DFT results

Compound; Functional; Surface energy [J/m²]
CuAu-I Ga0.5Al0.5As (210); r2SCAN; 1.04